Computed values

Calculations on Zr6TiGa2 (space group P-62m, hexagonal) with r2SCAN yield a Zr 4d electron count per atom (filled states) of 3.0, a mean energy of the filled zirconium 4d states measured from the Fermi level of -1.29 eV, a Ti 3d electron count per atom (filled states) of 3.0, a mean energy of the filled titanium 3d states measured from the Fermi level of -1.06 eV, a Ga 4s electron count per atom (filled states) of 1.2 and a mean energy of the filled gallium 4s states measured from the Fermi level of -6.38 eV. Calculations on HfTiZn3 (space group Cmcm, orthorhombic) with r2SCAN yield a DOS at the Fermi level of 0.63 per eV per atom. With r2SCAN, we obtain for Ca2MgO3 (space group Immm, orthorhombic) a B/G of 1.46, a longitudinal acoustic velocity of 8.43 km s⁻¹, a transverse elastic wave velocity vt of 5.05 km s⁻¹, a mean acoustic wave velocity of 5.58 km s⁻¹, a Debye temperature of 719 K and a glass limit of κ_lat of 1.9 W/(m·K). Calculations on LiTlZrBr6 (space group P-31c, trigonal) with r²SCAN+rVV10 yield an avg. Bader charge (Li) of 0.91 e, an avg. Bader charge (Tl) of 0.73 e, an avg. Bader charge (Zr) of 2.28 e and an avg. Bader charge (Br) of -0.65 e. With r2SCAN, we obtain for Y7Ir3 (space group P63mc, hexagonal) an avg. Bader charge (Y) of 1.24 e and an avg. Bader charge (Ir) of -2.91 e. Calculations on Ag4NiTeO6 (space group P-1, triclinic) with r²SCAN+U yield a ⟨V_Bader⟩(Ag) of 19.1 Å³, a ⟨V_Bader⟩(Ni) of 8.9 Å³, a ⟨V_Bader⟩(Te) of 8.7 Å³ and a ⟨V_Bader⟩(O) of 11.9 Å³. With HSE06, we obtain for CuCoF4 (space group I4/mcm) a calculated band-gap energy of 3.9 eV. Calculations on MgPd9Ga2 (space group P4/mmm) with r2SCAN yield an avg. Bader charge (Mg) of 1.62 e, an avg. Bader charge (Pd) of -0.33 e and an avg. Bader charge (Ga) of 0.70 e. With r2SCAN, we obtain for Ca6Au5Sb (space group Immm, orthorhombic) an unscreened Drude plasma energy of 3.98 eV, a minimum unscreened plasma energy over polarizations of 3.24 eV, a lowest plasmon frequency of 10.61 eV, a Q_LSP (−ε′/ε″) at 633 nm of 0.37, a total solar absorptance of an opaque surface of 40 % and a T_lum (film thickness 10 nm) of 40 %. Calculations on CaNi2Sn2 (space group C2/m, monoclinic) with r2SCAN yield an incompressibility of 76 GPa. Calculations on Y3Mg3PdCuAu (space group P-6, hexagonal) with r2SCAN yield a DOS at the Fermi level of 0.77 per eV per atom. Calculations on CuAtO3(OH) (space group Pnma, orthorhombic) with r²SCAN+U yield a Cu 3d electron count per atom (filled states) of 9.2, a centre of gravity of the occupied Cu 3d states with respect to the top of the valence band of -3.10 eV, an At 6p electron count per atom (filled states) of 2.0, a centre of gravity of the occupied At 6p states with respect to the top of the valence band of -5.03 eV, an O 2p electron count per atom (filled states) of 5.0 and a centre of gravity of the occupied O 2p states with respect to the top of the valence band of -2.72 eV. Calculations on AgPuMo2O8 (space group I-4, tetragonal) with r2SCAN yield a magnetic moment per atom of 0.4 μ_B/atom. With r2SCAN, we obtain for SrNi3 (space group Cmcm) a Ni–Ni nearest-neighbor distance of 2.33 angstrom and a distance between the nearest strontium and nickel atoms of 2.89 angstrom. Calculations on Rb3PaPu3S8 (space group R-3m, rhombohedral) with r²SCAN+rVV10 yield a volume per atom of 30 Å^3/atom. With r2SCAN, we obtain for HfNiAs (space group P-6m2) an electric field gradient (EFG) Vzz at hafnium nuclei of 1.33 ×10²¹ V/m², an EFG asymmetry (Hf) of 0.00, an abs(CQ) for Hf of 108 MHz, a highest nuclear quadrupole resonance frequency of hafnium of 23.2 MHz, an electric field gradient (EFG) Vzz at nickel nuclei of -2.28 ×10²¹ V/m² and an EFG asymmetry (Ni) of 0.00. Calculations on Zr3Ru3Ge2B (space group P-62m, hexagonal) with r2SCAN yield a 4d-projected local density of states at the Fermi level per eV per zirconium atom of 0.26, a 4d-projected local density of states at the Fermi level per eV per ruthenium atom of 0.65, a 4s-projected local density of states at the Fermi level per eV per germanium atom of 0.013, a 4p-projected local density of states at the Fermi level per eV per germanium atom of 0.057 and a 2p-projected local density of states at the Fermi level per eV per boron atom of 0.099. With r²SCAN+rVV10, we obtain for Np(PO4)F2 (space group Pmmn) an opposite-spin valence band edge below the VBM of 1.39 eV and a conduction band edge splitting ΔEc between spin channels of 0.50 eV. With r²SCAN+rVV10, we obtain for BaAl2As2 (space group P21/c) a modulus of rigidity of 28.4 GPa, a Young's modulus E of 70.4 GPa, a Poisson's ratio (μ) of 0.24, a crystal density of 4.39 g/cm^3, a bulk modulus (K) of 44.3 GPa and an AU of 0.99. Calculations on Hf4Ir7Ge6 (space group Im-3m, cubic) with r2SCAN yield a CIELAB lightness L* of 76, an a* value of -2, a yellowness (b*) of -4 and a C*ab of 5. Calculations on C3H6O2 (space group Pnma, orthorhombic) with r²SCAN+rVV10 yield a C 2p electron count per atom (filled states) of 2.7, a centre of gravity of the occupied C 2p states with respect to the top of the valence band of -4.96 eV, a H 1s electron count per atom (filled states) of 0.7, a centre of gravity of the occupied H 1s states with respect to the top of the valence band of -5.20 eV, an O 2p electron count per atom (filled states) of 4.7 and a centre of gravity of the occupied O 2p states with respect to the top of the valence band of -3.34 eV. With r2SCAN, we obtain for Y4AuC2Sb (space group P-6m2, hexagonal) an ωp of 3.38 eV, a root-mean-square Fermi velocity of 4.77 ×10⁵ m/s, a resistivity–mean free path product (ρλ) of 24.6 ×10⁻¹⁶ Ω m², a smallest intraband plasma frequency of 1.02 eV, a Drude plasma energy (maximum over directions) of 4.07 eV and a product of resistivity and electron mean free path along the most favourable axis of 17.6 ×10⁻¹⁶ Ω m². Calculations on MgNi5Al4 (space group P4/mmm, tetragonal) with r2SCAN yield a Ni 3d electron count per atom (filled states) of 9.0, a mean energy of the filled nickel 3d states measured from the Fermi level of -2.26 eV, an Al 3p electron count per atom (filled states) of 2.5 and a mean energy of the filled aluminum 3p states measured from the Fermi level of -4.46 eV. Calculations on Pd8SbAs2 (space group C2/m, monoclinic) with r2SCAN yield an avg. Bader charge (Pd) of -0.11 e, an avg. Bader charge (Sb) of 0.52 e and an avg. Bader charge (As) of 0.19 e. With r²SCAN+rVV10 shifted to the HSE06 gap, we obtain for C22H22Cl2CuN2O8S2 (space group P-1) a lowest photon energy with direct absorption coefficient α_dir ≥ 1 μm⁻¹ of 3.73 eV, a calculated onset–gap separation (E_onset − E_gap) of 0.71 eV, a lowest photon energy with direct absorption coefficient α_dir ≥ 10 μm⁻¹ of 4.18 eV, an absorption coefficient at 589 nm from direct transitions of 0.00 per μm and a maximum theoretical PV efficiency for a 0.5-micrometer-thick absorber (direct absorption only) of 0.3 %. Calculations on TaIr5Ga4 (space group P4/mmm, tetragonal) with r2SCAN yield a ⟨V_Bader⟩(Ta) of 13.0 Å³, a ⟨V_Bader⟩(Ir) of 18.1 Å³ and a ⟨V_Bader⟩(Ga) of 9.7 Å³. Calculations on C8H10N2OS (space group P-1, triclinic) with r²SCAN+rVV10 yield a first-order pressure coefficient of the electronic gap of -107 meV/GPa, a calculated dE_g/d ln V of 1.40 eV, a calculated volume deformation potential of the minimum direct band gap of 1.29 eV and a bulk modulus (K) of 13.1 GPa. With r2SCAN, we obtain for marcasite-type CoSe2 a μ_Co of 1.12 μB and a μ_Se of -0.04 μB. With r²SCAN shifted to the HSE06 gap, we obtain for Li2PbBeO4 (space group I-4, tetragonal) a lowest photon energy with direct absorption coefficient α_dir ≥ 1 μm⁻¹ of 3.11 eV, a calculated onset–gap separation (E_onset − E_gap) of 0.01 eV, a lowest photon energy with direct absorption coefficient α_dir ≥ 10 μm⁻¹ of 3.44 eV, an absorption coefficient at 589 nm from direct transitions of 0.00 per μm and a maximum theoretical PV efficiency for a 0.5-micrometer-thick absorber (direct absorption only) of 3.3 %. Calculations on C10H5FN2 (space group P-1) with r²SCAN+rVV10 yield a density-of-states mass of conduction electrons of 2.9 m_0, an effective DOS Nc (T = 300 K) of 1.2e+20 per cm³, a splitting between the lowest and second-lowest conduction bands of 0.42 eV, a hole effective mass of 3.2 m_0, a hole DOS effective mass of 3.3 m_0 and a Nv at 300 K of 1.5e+20 per cm³. With r2SCAN, we obtain for Li2Ag3OsO6 (space group C2/m, monoclinic) a size of the spin moment per osmium atom with spin-orbit interaction included of 0.31 μB. With r²SCAN+rVV10, we obtain for Hg(AsF6)F (space group P21/c, monoclinic) an elastic constant C11 of 51.5 GPa, an elastic constant C12 of 11.9 GPa, an elastic constant C13 of 25.9 GPa, an elastic constant C22 of 18.2 GPa, an elastic constant C23 of 3.1 GPa and an elastic constant C33 of 48.1 GPa.